* Ge4Si in I-4m2, Mn substituting for Si, 1 in 6: DFT-PBEsol calculated electronic gap between occupied and empty levels 0.000 eV